DFT results

barium cadmium aluminum sulfide BaCd₄Al₁₂S₂₁ [Fmm2] / r2SCAN+rVV10 / E_f: -1.2 eV atom⁻¹
MgZnTe2 [P-4m2] / HSE / HSE06 hole complexity factor: 1.3 / minimum effective mass of holes over all directions at the HSE06 level: 0.66 mₑ / mh* in the heaviest direction (HSE06): 0.68 mₑ / smallest HSE06 direct gap between the top two valence bands near the band edge: 0.02 eV / assured hole Fermi surface complexity factor (HSE06): 1.3 / assured hole density-of-states effective mass (HSE06): 0.80 mₑ
cesium rubidium vanadium fluoride CsRb₃V₄F₁₂ [P6₃/mmc] / HSE / maximum local magnetic moment: 2.25 μB / saturation magnetic polarisation Js: 0.00 T / energy gain of the FM state over the most stable alternative spin configuration: -96 meV per magnetic atom
Cu9 In1 Mg2 Sn4 Te16 [P4̄], Hᵢ / r²SCAN / binding energy for single-H insertion: -0.93 eV / ΔV on adding one H atom: 17.6 Å^3 / net cell magnetic moment change ΔM for one added H atom: 0.00 μB
BiMgTeI3 [P3m1] / r2SCAN+rVV10 / E_f: -0.8 eV atom⁻¹
intermetallic Sc₆RuSn₂ [P6̄2m] / r²SCAN / maximum local magnetic moment: 0.13 μB / saturation magnetic polarisation Js: 0.06 T / absolute DOS spin polarization at EF: 33 % / energy gain of the FM state over the most stable alternative spin configuration: 4 meV per magnetic atom
(301)-oriented intermetallic Cu₄In₃Ga₅ surface [P4/mbm] / GGA-PBEsol / work function: 4.1 eV
Li2CdSnS4 [C2/m] / r2SCAN+rVV10 / E_f: -1.0 eV atom⁻¹